First-principles data

Q: What does ωB97M-V/SMD//B3LYP-D4 give for aqueous C8H24O4Si4 (SMILES C[Si]1(C)O[Si](C)(C)O[Si:1](C)(C)[O:2][Si](C)(C)O1, between its mapped atoms) (before any attack)?
A: The Si–O(leaving group) Wiberg bond index is 0.72, the IAO net charge q(Si) of the central atom is 1.72 e, the leaving O atom charge (IAO) is -1.00 e, the energy of the highest occupied molecular orbital is -10.013 eV and the E(LUMO) (may correspond to a diffuse state) is 0.887 eV.

Task: estimate the ωB97M-V/SMD//B3LYP-D4 result for the first intermediate in the aqueous cleavage of the Si-O bond of C6H18O3Si3 (SMILES C[Si]1(C)O[Si](C)(C)[O:2][Si:1](C)(C)O1, between its mapped atoms) by acid hydrolysis with H3O⁺ (3 further explicit waters, etchant at 1 mol/L, associative path; at this point: adduct).
Answer: Si–O(leaving group) Wiberg bond index 0.72, IAO net charge q(Si) of the central atom 1.64 e and leaving O atom charge (IAO) -0.98 e

Task: estimate the ωB97M-V/SMD//B3LYP-D4 result for the intermediate in the aqueous cleavage of the Si-O bond of Si(OH)3-OSO2OH (a cluster model of SiO2 in sulfuric acid) by H3PO4 (3 further explicit waters, etchant at 1 mol/L, associative path; at this point: adduct).
Answer: Si–O(leaving group) Wiberg bond index 0.46, IAO net charge q(Si) of the central atom 1.90 e and leaving O atom charge (IAO) -0.95 e

Q: What does ωB97M-V/SMD//B3LYP-D4 give for the third transition state in the aqueous cleavage of the Si-O bond of SiH-O at a corner of the cage Si4O6, whose other corners bear H (a cluster model of hydrogen silsesquioxane) by water (3 further explicit waters, in pure water, associative path; at this point: Si-O breaks and 2 H transfers)?
A: The Si–O(leaving group) Wiberg bond index is 0.32, the IAO net charge q(Si) of the central atom is 1.59 e and the leaving O atom charge (IAO) is -1.03 e.

Q: What does ωB97M-V/SMD//B3LYP-D4 give for the transition state in the aqueous cleavage of the Si-O bond of Si(CH3)3-OSi(OH)3 (a cluster model of a silylated oxide or low-k film) by two HF (3 further explicit waters, etchant at 1 mol/L, its parts already together, direct path with no adduct; at this point: Si-F forms, Si-O breaks and 5 H transfers)?
A: The Si–O(leaving group) Wiberg bond index is 0.32, the IAO net charge q(Si) of the central atom is 1.55 e, the leaving O atom charge (IAO) is -0.95 e and the WBI of the forming Si–F bond is 0.38.

Q: What does ωB97M-V/SMD//B3LYP-D4 give for the second transition state in the aqueous cleavage of the Si-O bond of Si(OH)2-O in the ring Si(OH)2O(Si(OH)2O) (a cluster model of strained SiO2) by HF2⁻ (3 further explicit waters, etchant at 1 mol/L, associative path; at this point: Si-O breaks and H transfer)?
A: The Si–O(leaving group) Wiberg bond index is 0.25, the IAO net charge q(Si) of the central atom is 1.95 e and the leaving O atom charge (IAO) is -0.99 e.

Task: estimate the ωB97M-V/SMD//B3LYP-D4 result for the first intermediate in the aqueous cleavage of the Si-O bond of Si(OH)3-OB(OH)3⁻ (a cluster model of borosilicate glass) by H3PO4 (3 further explicit waters, etchant at 1 mol/L, associative path; at this point: adduct).
Answer: Si–O(leaving group) Wiberg bond index 0.66, IAO net charge q(Si) of the central atom 1.86 e and leaving O atom charge (IAO) -0.87 e

Task: estimate the ωB97M-V/SMD//B3LYP-D4 result for the first transition state in the aqueous cleavage of the Si-O bond of Si(OH)3-OSi(OH)3 (a cluster model of SiO2) by OH⁻ (6 further explicit waters, etchant at 1 mol/L, associative path; at this point: Si-O forms).
Answer: Si–O(leaving group) Wiberg bond index 0.73, IAO net charge q(Si) of the central atom 1.89 e, leaving O atom charge (IAO) -1.03 e and WBI of the forming Si–O bond 0.24

Task: estimate the ωB97M-V/SMD//B3LYP-D4 result for the first activated complex formed as H2SO4 splits the silicon–oxygen bond of Si(OH)F2-OSiH3 (a cluster mimicking SiO2) in aqueous solution (3 further explicit waters, etchant at 1 mol/L, its parts already together, associative path; at this point: Si-O forms).
Answer: Si–O(leaving group) Wiberg bond index 0.75, IAO net charge q(Si) of the central atom 2.02 e, leaving O atom charge (IAO) -1.02 e and WBI of the forming Si–O bond 0.22

Q: What does ωB97M-V/SMD//B3LYP-D4 give for the first transition state in the aqueous cleavage of the Si-O bond of Si(OSiH3)2F-OSiH3 (a cluster model of SiO2) by HO2⁻ (keeping its O-O bond) (3 further explicit waters, etchant at 1 mol/L, associative path; at this point: Si-O forms)?
A: The Si–O(leaving group) Wiberg bond index is 0.73, the IAO net charge q(Si) of the central atom is 1.97 e, the leaving O atom charge (IAO) is -1.01 e and the WBI of the forming Si–O bond is 0.13.

Task: estimate the ωB97M-V/SMD//B3LYP-D4 result for the second intermediate in the aqueous cleavage of the Si-O bond of Si(OH)3-OSn(OH)3 (a cluster model of a silicate of Sn) by acid hydrolysis with H3O⁺ (3 further explicit waters, etchant at 1 mol/L, associative path; at this point: adduct).
Answer: Si–O(leaving group) Wiberg bond index 0.40, IAO net charge q(Si) of the central atom 1.89 e and leaving O atom charge (IAO) -0.83 e

Q: What does ωB97M-V/SMD//B3LYP-D4 give for the second intermediate in the aqueous cleavage of the Si-O bond of Si(OH)-O at a corner of the prism Si6O9, on the edge between its two triangles, whose other corners bear H (a cluster model of SiO2) by water (helped by H3PO4) (3 further explicit waters, etchant at 1 mol/L, associative path; at this point: adduct)?
A: The Si–O(leaving group) Wiberg bond index is 0.63, the IAO net charge q(Si) of the central atom is 1.87 e and the leaving O atom charge (IAO) is -1.00 e.

Task: estimate the ωB97M-V/SMD//B3LYP-D4 result for the first intermediate in the aqueous cleavage of the Si-O bond of Si(OSiH3)(OH)F-OSiH3 (a cluster model of SiO2) by HF with H3O⁺ (3 further explicit waters, etchant at 1 mol/L, its parts already together, associative path; at this point: adduct).
Answer: Si–O(leaving group) Wiberg bond index 0.64, IAO net charge q(Si) of the central atom 1.96 e and leaving O atom charge (IAO) -0.98 e

Q: What does ωB97M-V/SMD//B3LYP-D4 give for the first intermediate in the aqueous cleavage of the Si-O bond of SiF3-OSiH3 (a cluster model of SiO2) by water (helped by H3PO4) (3 further explicit waters, etchant at 1 mol/L, associative path; at this point: adduct)?
A: The Si–O(leaving group) Wiberg bond index is 0.66, the IAO net charge q(Si) of the central atom is 2.02 e and the leaving O atom charge (IAO) is -1.00 e.

Q: What does ωB97M-V/SMD//B3LYP-D4 give for the first intermediate in the aqueous cleavage of the Si-O bond of Si(OH)2F-OSi(OH)3 (a cluster model of SiO2) by H2F3⁻ (3 further explicit waters, etchant at 1 mol/L, associative path; at this point: adduct)?
A: The Si–O(leaving group) Wiberg bond index is 0.66, the IAO net charge q(Si) of the central atom is 1.96 e and the leaving O atom charge (IAO) is -1.02 e.

Task: estimate the ωB97M-V/SMD//B3LYP-D4 result for the third transition state in the aqueous cleavage of the Si-O bond of SiF3-OSi(OH)3 (a cluster model of SiO2) by HO2⁻ (keeping its O-O bond) (3 further explicit waters, etchant at 1 mol/L, associative path; at this point: Si-O forms).
Answer: Si–O(leaving group) Wiberg bond index 0.65, IAO net charge q(Si) of the central atom 1.99 e, leaving O atom charge (IAO) -1.02 e and WBI of the forming Si–O bond 0.06

Task: estimate the ωB97M-V/SMD//B3LYP-D4 result for the third intermediate in the aqueous cleavage of the Si-O bond of Si(OH)F2-OSiH3 (a cluster model of SiO2) by water (helped by NH4⁺) (3 further explicit waters, etchant at 1 mol/L, associative path; at this point: adduct).
Answer: Si–O(leaving group) Wiberg bond index 0.39, IAO net charge q(Si) of the central atom 1.98 e and leaving O atom charge (IAO) -0.87 e

Q: What does ωB97M-V/SMD//B3LYP-D4 give for the transition state in the aqueous cleavage of the Si-O bond of Si(CH3)2-O in the ring Si(CH3)2O(SiH2O)2 (a cluster model of a low-k organosilicate) by acid hydrolysis with H3O⁺ (3 further explicit waters, etchant at 1 mol/L, direct path with no adduct; at this point: Si-O forms, Si-O breaks and 2 H transfers)?
A: The Si–O(leaving group) Wiberg bond index is 0.41, the IAO net charge q(Si) of the central atom is 1.65 e, the leaving O atom charge (IAO) is -0.90 e and the WBI of the forming Si–O bond is 0.28.

Task: estimate the ωB97M-V/SMD//B3LYP-D4 result for the first-formed intermediate in the aqueous reaction of HF with the SiO2 model cluster Si(OH)3-OSiH3 that cleaves the silicon–oxygen bond (4 further explicit waters, etchant at 1 mol/L, associative path; at this point: adduct).
Answer: Si–O(leaving group) Wiberg bond index 0.53, IAO net charge q(Si) of the central atom 1.91 e, leaving O atom charge (IAO) -1.02 e and Si-F WBO (newly formed bond) 0.48

Task: estimate the ωB97M-V/SMD//B3LYP-D4 result for the second intermediate in the aqueous cleavage of the Si-O bond of SiF3-OGe(OH)3 (a cluster model of SiGe's oxide) by water (3 further explicit waters, in pure water, associative path; at this point: adduct).
Answer: Si–O(leaving group) Wiberg bond index 0.68, IAO net charge q(Si) of the central atom 1.99 e and leaving O atom charge (IAO) -0.97 e

Task: estimate the ωB97M-V/SMD//B3LYP-D4 result for the second transition state in the aqueous cleavage of the Si-O bond of Si(OH)3-OSi(OH)3 (a cluster model of SiO2) by HF with H3PO4 (3 further explicit waters, etchant at 1 mol/L, its parts already together, associative path; at this point: H transfer).
Answer: Si–O(leaving group) Wiberg bond index 0.42, IAO net charge q(Si) of the central atom 1.93 e and leaving O atom charge (IAO) -0.91 e

Task: estimate the ωB97M-V/SMD//B3LYP-D4 result for the first transition state in the aqueous cleavage of the Si-O bond of Si(CH3)2F-OSiH3 (a cluster model of a low-k organosilicate) by F⁻ (3 further explicit waters, etchant at 1 mol/L, associative path; at this point: Si-F forms).
Answer: Si–O(leaving group) Wiberg bond index 0.72, IAO net charge q(Si) of the central atom 1.75 e, leaving O atom charge (IAO) -1.01 e and WBI of the forming Si–F bond 0.15

Task: estimate the ωB97M-V/SMD//B3LYP-D4 result for the intermediate in the aqueous cleavage of the Si-O bond of Si(OSiH3)2(CH3)-OSiH3 (a cluster model of a low-k organosilicate) by H2SO4 (3 further explicit waters, etchant at 1 mol/L, its parts already together, associative path; at this point: adduct).
Answer: Si–O(leaving group) Wiberg bond index 0.36, IAO net charge q(Si) of the central atom 1.77 e and leaving O atom charge (IAO) -0.84 e

Q: What does ωB97M-V/SMD//B3LYP-D4 give for the first transition state in the aqueous cleavage of the Si-O bond of Si(OCH2CH3)3-OCH2CH3 by acid hydrolysis with H3O⁺ (3 further explicit waters, etchant at 1 mol/L, associative path; at this point: Si-O forms and H transfer)?
A: The Si–O(leaving group) Wiberg bond index is 0.49, the IAO net charge q(Si) of the central atom is 1.87 e, the leaving O atom charge (IAO) is -0.57 e and the WBI of the forming Si–O bond is 0.21.

Q: What does ωB97M-V/SMD//B3LYP-D4 give for the third transition state in the aqueous cleavage of the Si-O bond of Si(OSiH3)2(OCH3)-OSiH3 (a cluster model of SiO2) by water (3 further explicit waters, in pure water, associative path; at this point: H transfer)?
A: The Si–O(leaving group) Wiberg bond index is 0.58, the IAO net charge q(Si) of the central atom is 1.85 e and the leaving O atom charge (IAO) is -1.03 e.

Task: estimate the ωB97M-V/SMD//B3LYP-D4 result for the first transition state encountered when aqueous F⁻ breaks the Si-O bond of Si(OSiH3)F2-OSiH3 (a cluster representing SiO2) (3 further explicit waters, etchant at 1 mol/L, associative path; at this point: Si-F forms).
Answer: Si–O(leaving group) Wiberg bond index 0.75, IAO net charge q(Si) of the central atom 2.03 e, leaving O atom charge (IAO) -1.01 e and WBI of the forming Si–F bond 0.15

Q: What does ωB97M-V/SMD//B3LYP-D4 give for the third transition state in the aqueous cleavage of the Si-O bond of Si(OH)3-OH by H2O2 (keeping its O-O bond) (3 further explicit waters, etchant at 1 mol/L, associative path; at this point: Si-O breaks)?
A: The Si–O(leaving group) Wiberg bond index is 0.20, the IAO net charge q(Si) of the central atom is 1.90 e and the leaving O atom charge (IAO) is -0.75 e.

Task: estimate the ωB97M-V/SMD//B3LYP-D4 result for the first transition state in the aqueous cleavage of the Si-O bond of SiH3-OH by HF with H3O⁺ (3 further explicit waters, etchant at 1 mol/L, its parts already together, associative path; at this point: Si-F forms and 3 H transfers).
Answer: Si–O(leaving group) Wiberg bond index 0.56, IAO net charge q(Si) of the central atom 1.02 e, leaving O atom charge (IAO) -0.83 e and WBI of the forming Si–F bond 0.21

Task: estimate the ωB97M-V/SMD//B3LYP-D4 result for the second transition state in the aqueous cleavage of the Si-O bond of Si(OSiH3)2(NH2)-OSiH3 (a cluster model of silicon oxynitride) by HF (3 further explicit waters, etchant at 1 mol/L, associative path; at this point: Si-O forms).
Answer: Si–O(leaving group) Wiberg bond index 0.62, IAO net charge q(Si) of the central atom 1.88 e, leaving O atom charge (IAO) -1.00 e and WBI of the forming Si–O bond 0.08

Q: What does ωB97M-V/SMD//B3LYP-D4 give for the third intermediate in the aqueous cleavage of the Si-O bond of SiF3-OSi(OH)3 (a cluster model of SiO2) by water (helped by H3PO4) (3 further explicit waters, etchant at 1 mol/L, associative path; at this point: adduct)?
A: The Si–O(leaving group) Wiberg bond index is 0.36, the IAO net charge q(Si) of the central atom is 1.97 e and the leaving O atom charge (IAO) is -0.84 e.

Q: What does ωB97M-V/SMD//B3LYP-D4 give for the second transition state in the aqueous cleavage of the Si-O bond of Si(OH)F2-OSiH3 (a cluster model of SiO2) by two HF (3 further explicit waters, etchant at 1 mol/L, its parts already together, associative path; at this point: 2 H transfers)?
A: The Si–O(leaving group) Wiberg bond index is 0.47, the IAO net charge q(Si) of the central atom is 2.01 e and the leaving O atom charge (IAO) is -0.91 e.

Task: estimate the ωB97M-V/SMD//B3LYP-D4 result for the first transition state in the aqueous cleavage of the Si-O bond of Si(OH)3-OGe(OH)3 (a cluster model of SiGe's oxide) by H3PO4 (3 further explicit waters, etchant at 1 mol/L, associative path; at this point: Si-O forms).
Answer: Si–O(leaving group) Wiberg bond index 0.68, IAO net charge q(Si) of the central atom 1.89 e, leaving O atom charge (IAO) -0.97 e and WBI of the forming Si–O bond 0.27